| Compound | Symmetry | Method | Result |
|---|---|---|---|
| VMg$_{3}$Cl$_{8}$ | No. 166 | r²SCAN+U+rVV10 | magnitude of C$_{Q}$(V) 0.234 MHz; highest pure quadrupole resonance frequency of vanadium 0.050 MHz |
| In$_{2}$CdGeAs$_{4}$ | No. 121 | r²SCAN+rVV10 | modulus of elasticity in shear 29.7 GPa; modulus of elasticity 76.7 GPa; Poisson ratio 0.29; D$_{calc}$ 5.59 g/cm^3; bulk modulus of elasticity 61.9 GPa; universal anisotropy index A^U 0.69 |
| VCeTlCl₆ | P3̄1c, trigonal | r²SCAN+U+rVV10 | magnetic moment 0.00 μB per atom |
| AuAsTe2 | P2 | r²SCAN+rVV10 | modulus of elasticity in shear 8.3 GPa; modulus of elasticity 22.6 GPa; Poisson ratio 0.36; D$_{calc}$ 7.27 g/cm^3; bulk modulus of elasticity 24.7 GPa; universal anisotropy index A^U 6.2 |
| Ga$_{2}$FeSc$_{6}$ | No. 189 | DFT (r2SCAN) | reflectivity at 450 nm 42 %; reflectivity at 550 nm 42 %; reflectivity at 633 nm 46 %; reflectivity at 650 nm 47 % |
| CaY4Se5 | R-3m | DFT (r2SCAN) | real part of the relative permittivity at 633 nm -4.2; imaginary permittivity ε″ at 633 nm 2.1 |
| In$_{3}$ZnAsSe$_{4}$ | No. 1 | r²SCAN+rVV10 | electron effective mass for density of states calculations 0.12 m₀; conduction band effective density of states N$_{c}$ at 300 K 1.1e+18 cm⁻³; energy separation between the two lowest conduction bands 2.50 eV; m$_{h}$ 0.64 m₀; DOS effective mass m*$_{DOS}$ (holes) 1.2 m₀; effective density of states in the valence band at 300 K 3.2e+19 cm⁻³ |
| In$_{7}$Rh$_{2}$Mg$_{3}$ | No. 15 | DFT (r2SCAN) | average volume per atom 22.1 Å^3/atom |